Neutral V_Fe in orthorhombic CsFeCl4 (#62) (24-atom supercell) was studied in r2SCAN+rVV10, where its calculated widest gap in the density of states around E_F equals 1.255 eV and its calculated E_gap (HOMO-LUMO) equals 1.255 eV. a trigonal Zr2TaSiC4(11-20) slab (#156) (8.5 Å thick film) was studied in PET-MAD-S 1.6 (machine-learned potential), where its γ_surf equals 1.7 J m⁻². Within r²SCAN, Ga_Al in trigonal InAl2 (#164) (1 of 18 replaced) is found to have an energy of substitution of 0.0 eV. a monoclinic CaTl2I4(100) slab (#12) (13.0 Å thick film) was studied in HSE06 (remark: doubtful: the cells may differ in a second way, such as a distortion that only some of them made, so their differences needn't come from the stated change), where its electron affinity (EA) equals 2.8 eV. tetragonal FeCoPt (#107) was studied in LDA, where its density of states N(E) averaged over approximately E_F ± 0.2 eV equals 1.406 states/eV per atom, its average electron speed at the Fermi level equals 2.634 10⁵ m/s, its spin polarisation near the Fermi level equals -34.62 % and its max. atomic spin moment m_s equals 2.565 μB. Within PBEsol, In4PAs3 (Pmn21) is found to have a volume of 27 Å³/atom. Si_Ga (11-fold site) in tetragonal TiIrGa5 (#123) (20% Si-doped) was studied in BLYP, where its density of states N(E) averaged over approximately E_F ± 0.4 eV equals 0.554 states/eV per atom. Within PET-OMat-S (machine-learned potential), Li_Na in tetragonal CsRbNa2S2 (#99) (1 of 8 replaced) is found to have an energy of substitution of -0.2 eV. A neutral Cu-on-Sn antisite (site 2 of 2) in Au4CuSn3 (P-6m2) (32-atom cell) was studied in rev-vdW-DF2, where its density of states N(E) averaged over approximately E_F ± 0.4 eV equals 0.412 states/eV per atom. Within PBEsol, neutral Rh_Nb in tetragonal Nb8RhCo2Sb4 (#121) (30-atom host supercell, chemical potentials taken from the elemental phases) is found to have an E_form of 0.1 eV. trigonal Ba8CaSe3Te6 (#157) was studied in evGW0@PBEsol, where its calculated band gap equals 2.6 eV. Within r²SCAN, the (100) surface of AgInS2 (Pna21) (14.0 Å film) is found to have an electron affinity (EA) of 4.8 eV. a tetragonal Sc2PdAg(110) slab (#123) (9.4 Å thick film) was studied in HSE06, where its work function Φ equals 3.4 eV. Within HSE06, As_S in orthorhombic BaAl2S2Se2 (#66) (1 of 8 replaced) is found to have an energy of substitution of 2.9 eV. Within r2SCAN+D3(BJ), neutral S_Se (site 2 of 5) in monoclinic TiPt3S3Se5 (#8) (24-atom supercell) is found to have an avg. 1NN radial relaxation around the defect (+ outward, − inward) of -0.060 Å and a largest host-atom relaxation distance of 0.077 Å. monoclinic PdFe6 (#12) was studied in r²SCAN, where its density of states N(E) averaged over approximately E_F ± 0.4 eV equals 0.564 states/eV per atom, its spin polarisation near the Fermi level equals -54.82 % and its max. atomic spin moment m_s equals 2.850 μB.